DFT results

With PBE0-D3(BJ)//ωB97X-D3(BJ), we obtain for I⁻ formation from gaseous MoCl4I by electron-induced ion-pair dissociation, leaving MoCl4⁺ (remark: not checked against measurements) a thermochemical threshold energy at 0 K of 6.53 eV. With RPBE on r²SCAN geometries, we obtain for Al on Pt's site at the intrinsic stacking fault on (111) in Pt in Fm-3m (remark: not checked against measurements) a segregation energy (on the site nearest the fault plane, negative if bound) of 0.008 eV and a segregation energy (on the lowest site near the fault, negative if bound) of -0.033 eV. Calculations on [Pd(C6H5N3)(H2O)3]²⁺(aq) (square planar, singlet, ligand bound by 1 ring N, protonated at ring N; ligand, in any protonation state: benzotriazole) with ωB97M-V/SMD//B3LYP-D4 with no outer waters yield an intrinsic atomic orbital charge on Pd of 1.04 e, an intrinsic atomic orbital charge on the benzotriazole ligand of 0.33 e, a mean intrinsic atomic orbital charge per water ligand of 0.21 e and an intrinsic atomic orbital charge on the most positive H of 0.454 e. With r²SCAN+rVV10, we obtain for a freestanding HfO2 membrane with (010) faces and 6 cation layers, derived from the monoclinic P21/c polymorph (with 1 × (3 O replaced by 2 N) on each face per 26 Å² cell) (remark: not checked against measurements) a mean bond length of N bound to 4 cations (at the surface) of 2.22 Å, a mean Bader charge of N bound to 4 cations (at the surface) of -1.75 e, a mean bond length of O bound to 2 cations (at the surface) of 1.96 Å and a mean Bader charge of O bound to 2 cations (at the surface) of -1.24 e. With DFT-PBEsol, we obtain for polar orthorhombic (Pca21) ZrO2 with Y on 6.25% of the cation sites and F on 3.12% of the anion sites (stress-free, one quasi-random Zr30Y2O62F2 cell, uniform polarization reversal through the tetragonal structure) (remark: the same calculation in r2SCAN+rVV10 missed its lab check; real films switch at far lower fields) an intrinsic coercive field from the path's steepest slope (forward) of 9.9 MV/cm and an intrinsic coercive field from the path's steepest slope (backward) of 9.0 MV/cm. Calculations on the reaction SiH3* → SiH2* + H* (decomposition of an adsorbed fragment; the group's H moves to a surface Si atom that is three or more bonds from its site, and its Si atom bonds to a surface Ge atom that is two bonds from its site) at the two atoms of one dimer (Si-SiH3 and Si-H) on otherwise uncovered Si0.5Ge0.5(001)-2×1, commensurate with the silicon lattice at −2.0% strain (2.36 nm² cell) with RPBE//r²SCAN+rVV10 (remark: not checked against measurements; one random arrangement of the alloy; the reference surface relaxed to a lower form) yield a reaction energy (to the product, at the best site found) of -0.16 eV. Calculations on the dissociation of SiClBrI2 into SiBrI2 and Cl in the gas phase with ωB97M-V//ωB97X-D3(BJ) (remark: not checked against measurements) yield a bond dissociation energy at 0 K of 4.42 eV. Calculations on the reaction HF(g) → HF(surface, split or whole) on (111) surface of cubic bixbyite Y2O3, initially clean, following adsorption of 6.2 HF nm⁻² (1.94 nm² cell) with RPBE//r²SCAN+rVV10 (remark: not checked against measurements; a rebuilt layer, which a real surface needn't reach) yield a mean reaction energy (from zero up to this coverage) of -1.69 eV and a mean reaction energy (from 4.6 per nm² up to this coverage) of -1.20 eV. Calculations on gaseous SnBrI⁻ (doublet, anion of: bromoiodotin) with ωB97X-D3(BJ) yield a harmonic wavenumber (mode 1 of 3 in ascending order) of 59 cm-1, a harmonic wavenumber (mode 2 of 3 in ascending order) of 170 cm-1 and a harmonic wavenumber (mode 3 of 3 in ascending order) of 204 cm-1. With optB88-vdW//rev-vdW-DF2, we obtain for cyclo[C(CHCH3)CHCHCHCH](ads) + O(ads) → cyclo[C(CHCH2)CHCHCHCH](ads) + OH(ads) on Ru(10-11) (remark: the same calculation in rev-vdW-DF2 missed its lab check) an activation barrier from the separately adsorbed reactants of 1.28 eV. Calculations on an interface-adjacent O vacancy in the Al2O3/In0.5Ga0.5As(001) heterostructure with a cation-terminated In0.5Ga0.5As surface (3.3 Å into the amorphous Al2O3 from interface 2, the lower cation-terminated (001) face of In0.5Ga0.5As against Al2O3, at a site bonded to 3 Al) with hybrid DFT (HSE06) (remark: one site in one model; a metastable level; this method missed its lab check; includes rebonding) yield a mass-weighted displacement ΔQ between the charge states (+1/0) of 7.9 amu^½ Å. Calculations on atomic hydrogen adsorbed on molybdenum (110) with fluorine preadsorbed at 10.7 atoms/nm² (1.12 nm² cell) with optB88-vdW//rev-vdW-DF2 (remark: the same calculation in rev-vdW-DF2 missed its lab check on clean surfaces; the layer has a lower arrangement that the search missed) yield a formation energy (against H2(g)) of -0.53 eV and a change in adsorption energy from the clean surface (positive if weaker) of 0.14 eV. Calculations on the gas-phase reaction Sb(NEt2)3 → Sb(NHEt)(NEt2)2 + C2H4 with ωB97M(2)//PBE0-D3(BJ) (remark: not checked against measurements) yield a reaction enthalpy at 298 K of 79.1 kJ/mol. With PBEsol on rescaled r²SCAN geometries, we obtain for a free-standing (100) slab, 0.77 nm thick, of orthorhombic NiSi in Pnma (12 atomic layers, both faces Si-terminated and cut 0.87 Å above the next Ni layer, with 5.4 F atoms/nm² adsorbed in an ordered layer on the top face, 300 K, current along [001]) (remark: not checked against measurements) a ballistic conductance per width of 4.44 G₀/nm, a ballistic conductance per cross-sectional area of 0.450 ×10¹⁵ S/m², a ratio to the bulk's ballistic conductance per area of 0.879, a ratio to the bulk's conductivity (at the same constant relaxation time) of 0.424 and a ratio to the clean film's ballistic conductance (along the same crystal direction) of 1.08. Calculations on an O atom (bonded to 3 In and 1 Ga; 2.79 Å from the defect) at an O vacancy holding one H (charge +1; as H on metal; the missing O was bonded to 4 In; nearest metals In at 2.0 Å, In at 2.3 Å, In at 2.6 Å, In at 2.6 Å and In at 3.5 Å) in amorphous In-Ga-Zn oxide (In:Ga:Zn = 4:1:1) with LAK on r²SCAN geometries (remark: such values missed their lab check; a learned potential made the glass) yield a quadrupole coupling C_Q of ¹⁷O of 3.75 MHz. With B2GP-PLYP-D3(BJ)//ωB97X-D3(BJ), we obtain for the gas-phase negative-ion formation process ZnS + e⁻ → S⁻ + Zn (remark: not checked against measurements) a thermochemical threshold energy at 0 K of -0.65 eV. Calculations on interstitial La in amorphous ZrO2 (charge +3, mean over cells) with DFT (r2SCAN) (remark: a learned potential made the glass) yield a Bader charge of La (at the start of migration) of 2.20 e, a net spin moment (at the start of migration) of 0 μB, a distance from La to its nearest atom (at the start of migration) of 2.35 Å and a strain energy of the glass (at the start of migration) of 4.22 eV. Calculations on an O atom (bonded to 2 In and 1 Ga; 2.65 Å from the defect) at an O vacancy (charge +2; the missing O was bonded to 3 Ga; nearest metals Ga at 2.0 Å, Ga at 2.2 Å, Ga at 2.3 Å, Ga at 3.2 Å and Ga at 3.9 Å) in In-Ga-O in the amorphous phase (In:Ga at. ratio 1:5) with DFT (r2SCAN) (remark: not checked against measurements; a learned potential made the glass; without the cell's charged background, about 0.2 eV higher per unit of positive charge; with the core hole its sign may differ) yield an initial-state O 1s binding-energy shift (relative to its element's mean in the defect-free film) of 0.22 eV and an initial-state O 1s binding-energy shift (relative to the same atom without the defect) of 0.34 eV. With r²SCAN with semicore states, we obtain for an O atom (bonded to 2 In and 2 Zn at 1.93 to 2.37 Å) in amorphous InGaZnO4 of low density (5.53 g/cm³) (defect-free, quenched sample 5) (remark: such values missed their lab check; a learned potential made the glass) a quadrupole coupling C_Q of ¹⁷O of 3.01 MHz. Calculations on the oxygen vacancy after N addition in the near-interface region of Al2O3 (amorphous) on In2O3(001) (bixbyite) (1.2 Å into the amorphous Al2O3 from interface 1) with DFT (r2SCAN) (remark: one site in one model; the same calculation in HSE06 missed its lab check) yield a transition level above valence band of bixbyite In2O3 (+3/+2) of 0.59 eV and a transition level above valence band of bixbyite In2O3 (+2/0) of 1.17 eV. Calculations on Fe on the Si site in sinoite (Si2N2O) (charge -1, spin 5/2, about C1 symmetry, nucleus: N with 2 Si at 1.67 to 1.68 Å and 1 Fe at 1.90 Å, 1.9 Å from the atom with the most spin) with r²SCAN on HSE06 geometries yield a quadrupole coupling eQVzz/h of ¹⁴N of -1.19 MHz and a net spin on the atom (in its Voronoi cell) of 0.177 electrons. Calculations on La on Zr's site in monoclinic ZrO2 in P21/c (charge 0, spin 1/2, about C1 symmetry, nucleus: O with 1 O at 2.10 Å and 4 Zr at 2.21 to 2.47 Å, 2.1 Å from the atom with the most spin) with DD-PBE0 on HSE06 geometries (remark: a lower, rearranged state exists) yield an isotropic ¹⁷O hyperfine coupling a of -68.7 MHz, an axial ¹⁷O hyperfine coupling b (A∥ = a + 2b) of -72.9 MHz, a quadrupole coupling eQVzz/h of ¹⁷O of -7.14 MHz and a net spin on the atom (in its Voronoi cell) of 0.452 electrons. With rev-vdW-DF2, we obtain for surface-bound MoF on silicon-terminated tetragonal MoSi2(112) (remark: some starts fell apart, so it may be short-lived) a shortest bond from adsorbate Mo to surface Si of 2.49 Å, a shortest bond from adsorbate Mo to surface Mo of 3.23 Å and a Mo-F bond length within the adsorbate of 1.89 Å. With r²SCAN+rVV10, we obtain for AlN in the NaCl (B1) structure containing 8.33% gallium on the metal sites (stress-free, one quasi-random Al44Ga4N48 cell) (remark: the same calculation in HSE06 missed its lab check) a calculated band gap (counting any defect levels) of 4.60 eV.